Simulation summary

## amorphous multicomponent oxide with In, Ga and Zn cations in a mole ratio of 1:3:6, Zn atom (bonded to 5 O; 3.63 Å from the defect) at an O vacancy holding one H (charge -1; as H on metal; the missing O was bonded to 1 In, 1 Ga and 2 Zn; nearest metals Ga at 1.9 Å, Zn at 2.0 Å, Zn at 2.3 Å, In at 2.9 Å and Zn at 3.5 Å)
r2SCAN results
remark: such values missed their lab check; a learned potential made the glass; it may ionize in a larger cell; metals trap two of the electrons, and in HSE06 such forms are almost never as stable as charge +1
quadrupole coupling C_Q of ⁶⁷Zn: 12.7 MHz
field-gradient asymmetry η: 0.28

## glassy InGaZnO4, Zn atom (bonded to 4 O; 3.94 Å from the defect) at an O vacancy (charge +2; the missing O was bonded to 1 Ga and 2 Zn; nearest metals Zn at 2.3 Å, Zn at 3.0 Å, Ga at 3.4 Å, Zn at 3.5 Å and Ga at 3.6 Å)
LAK on r²SCAN geometries results
remark: such values missed their lab check; a learned potential made the glass; includes a lasting rearrangement of the glass; the sign means little, as η is near 1
quadrupole coupling C_Q of ⁶⁷Zn: 24.6 MHz

## amorphous In-Zn-O with In:Zn = 1:3, Zn atom (bonded to 4 O; to 3 O without the defect; 2.35 Å from the defect) at an O vacancy (charge 0; the missing O was bonded to 2 In and 2 Zn; nearest metals In at 1.7 Å, Zn at 2.3 Å, In at 2.5 Å, Zn at 2.6 Å and Zn at 3.1 Å)
LAK on r²SCAN geometries results
remark: such values missed their lab check; a learned potential made the glass; it may ionize in a larger cell; includes a lasting rearrangement of the glass; the sign means little, as η is near 1
quadrupole coupling C_Q of ⁶⁷Zn: 20.6 MHz

## amorphous In-Ga-Zn oxide (In:Ga:Zn = 5:1:6), Zn atom (bonded to 4 O; to 5 O without the defect; 2.31 Å from the defect) at interstitial H (charge -1; as a hydroxyl; nearest metals Zn at 2.3 Å, Zn at 2.4 Å, In at 2.7 Å, In at 2.7 Å and In at 3.1 Å)
r2SCAN results
remark: such values missed their lab check; a learned potential made the glass; metals trap two of the electrons, and in HSE06 such forms are almost never as stable as charge +1; includes a lasting rearrangement of the glass
quadrupole coupling C_Q of ⁶⁷Zn: 23.4 MHz
field-gradient asymmetry η: 0.82

## amorphous In-Ga-Zn oxide (In:Ga:Zn = 1:1:2), Zn atom (bonded to 4 O; to 5 O without the defect; 2.54 Å from the defect) at interstitial H (charge -1; as a hydroxyl; nearest metals Zn at 2.5 Å, Zn at 2.5 Å, Zn at 2.6 Å, Ga at 2.7 Å and In at 2.8 Å)
r2SCAN results
remark: such values missed their lab check; a learned potential made the glass; metals trap two of the electrons, and in HSE06 such forms are almost never as stable as charge +1; includes a lasting rearrangement of the glass; the sign means little, as η is near 1
quadrupole coupling C_Q of ⁶⁷Zn: -18.4 MHz
field-gradient asymmetry η: 0.91

## amorphous multicomponent oxide with In, Ga and Zn cations in a mole ratio of 5:1:3, Zn atom (bonded to 5 O; to 4 O without the defect; 2.63 Å from the defect) at interstitial H (charge -1; as a hydroxyl; nearest metals Zn at 2.5 Å, Zn at 2.6 Å, Zn at 2.6 Å, In at 2.9 Å and In at 2.9 Å)
HSE06 on r²SCAN geometries results
remark: such values missed their lab check; a learned potential made the glass; metals trap two of the electrons, and in HSE06 such forms are almost never as stable as charge +1; includes a lasting rearrangement of the glass; the sign means little, as η is near 1
quadrupole coupling C_Q of ⁶⁷Zn: -8.1 MHz

## amorphous In-Zn oxide (In:Zn = 1:5), Zn atom (bonded to 4 O at 1.95 to 2.10 Å), defect-free, quenched sample 1
r2SCAN results
remark: such values missed their lab check; a learned potential made the glass
quadrupole coupling C_Q of ⁶⁷Zn: 29.3 MHz
field-gradient asymmetry η: 0.39

## amorphous Ga-Zn-O with Ga:Zn = 1:5, Zn atom (bonded to 4 O at 1.94 to 2.08 Å), defect-free quenched configuration #1
r2SCAN results
remark: such values missed their lab check; a learned potential made the glass
quadrupole coupling C_Q of ⁶⁷Zn: 12.7 MHz
field-gradient asymmetry η: 0.56

## amorphous multicomponent oxide with In, Ga and Zn cations in a mole ratio of 4:2:3, Zn atom (bonded to 4 O at 1.96 to 2.03 Å), defect-free quenched configuration #5
r²SCAN with semicore states results
remark: such values missed their lab check; a learned potential made the glass
quadrupole coupling C_Q of ⁶⁷Zn: -14.2 MHz

## amorphous multicomponent oxide with In, Ga and Zn cations in a mole ratio of 2:1:2, Zn atom (bonded to 5 O; to 4 O without the defect; 2.52 Å from the defect) at interstitial H (charge -1; as a hydroxyl; nearest metals Zn at 2.5 Å, In at 2.7 Å, Ga at 2.7 Å, Ga at 2.9 Å and Ga at 3.0 Å)
HSE06 on r²SCAN geometries results
remark: such values missed their lab check; a learned potential made the glass; it may ionize in a larger cell; metals trap two of the electrons, and in HSE06 such forms are almost never as stable as charge +1; includes a lasting rearrangement of the glass
quadrupole coupling C_Q of ⁶⁷Zn: -17.2 MHz

## amorphous In-Ga-Zn oxide (In:Ga:Zn = 1:3:2), Zn atom (neighbours O at 1.92, 1.96 and 1.98 Å; H at 1.76 Å; nearest metal Ga at 2.96 Å; 1.76 Å from the defect) at interstitial H (charge -1; as H on metal; nearest metals Zn at 1.8 Å, In at 1.8 Å, Ga at 2.6 Å, Zn at 2.9 Å and Zn at 3.0 Å)
r2SCAN results
remark: such values missed their lab check; a learned potential made the glass; usually not the lowest form at this charge
quadrupole coupling C_Q of ⁶⁷Zn: 29.2 MHz
field-gradient asymmetry η: 0.58

## amorphous multicomponent oxide with In, Ga and Zn cations in a mole ratio of 3:1:2, Zn atom (bonded to 5 O; 3.52 Å from the defect) at interstitial H (charge -1; as H on metal; nearest metals Ga at 1.6 Å, Zn at 2.1 Å, In at 3.1 Å, Zn at 3.2 Å and In at 3.3 Å)
HSE06 on r²SCAN geometries results
remark: such values missed their lab check; a learned potential made the glass; usually not the lowest form at this charge; includes a lasting rearrangement of the glass
quadrupole coupling C_Q of ⁶⁷Zn: -24.1 MHz